DFT results

AuAlO₂ (space group P4/mmm, #123); DFT-LDA; Fermi velocity averaged over the Fermi surface 2.069 10⁵ m/s
MnNiP₂ (space group P3̄m1, #164); GGA-PBEsol (remark: doubtful); Fermi velocity averaged over the Fermi surface 4.050 10⁵ m/s